DFT results

Calculations on Ru on C's site in C (space group Fd-3m) (neutral) with DFT (r2SCAN) yield a Ru–C distance to the 4 nearest C neighbors of 1.82 Å and a Ru–C stretching force constant for the 4 nearest C neighbors of 30.6 eV/Å². Calculations on Ba on Hf's site next to Si on Hf's site in monoclinic HfO2 (space group P21/c) (charge -2, C1 symmetry) with DFT (r2SCAN) yield an interatomic distance d_Si–O from the defect Si, averaged over 2 adjacent O atoms of 1.655 Å and a net integrated spin magnetization of 0 μ_B.